Calculations on P vacancy at the P-type core of a perfect 60-degree dislocation in InP (space group F4̄3m, no. 216) (Burgers vector 1/2⟨110⟩, line along ⟨110⟩, glide plane (111), core structure: glide set, with a 5/7 ring and a single period, one defect per 16.7 Å of line) with DFT-r2SCAN (remark: not checked against measurements; includes the potential of a charged line, which depends on the cell) yield a core-site defect level (+1/-1) above bulk Ev of 0.81 eV. Calculations on Si_C at the Si core of the basal 30° Shockley partial in SiC (space group P6₃mc, no. 186) (4H polytype, Burgers vector 1/3⟨1-100⟩, line along ⟨11-20⟩, glide plane (0001), core structure: glide set, with its core atoms paired along the line, one defect per 12.3 Å of line) with DFT-r2SCAN (remark: not checked against measurements) yield a charge transition level ε(+1/0) in the bulk, relative to the VBM of 0.07 eV. With DFT-r2SCAN, we obtain for positive (interstitial-type) Frank partial with an Ca interstitial in Si (space group Fd3̄m, no. 227) (Burgers vector 1/3⟨111⟩, line along ⟨110⟩, fault plane (111), core structure: 5/7 ring, with every atom fourfold, one defect per 15.4 Å of line) (remark: not checked against measurements) a core-site defect level (+2/+1) above bulk Ev of 0.29 eV and a charge transition level ε(+2/+1) in the bulk, relative to the VBM of 0.57 eV. With DFT-r2SCAN, we obtain for the As vacancy at the Ga core of the perfect 60° dislocation in GaAs (space group F-43m) (Burgers vector 1/2⟨110⟩, line along ⟨110⟩, glide plane (111), core structure: glide set, with a 5/7 ring and a single period, one defect per 16.0 Å of line) (remark: not checked against measurements) a charge transition level ε(+1/-1) in the bulk, relative to the VBM of 0.57 eV and a charge transition level ε(-1/-3) in the bulk, relative to the VBM of 0.81 eV. Calculations on substitutional S on the Te site at the Te-core 30° Shockley partial in CdTe (space group F4̄3m, no. 216) (Burgers vector 1/6⟨112⟩ on the (111) glide plane, line ∥ ⟨110⟩, lowest core energy found, defect spacing 18.5 Å along the line) with DFT-r2SCAN (remark: not checked against measurements) yield a core-site defect level (+2/0) above bulk Ev of 0.55 eV.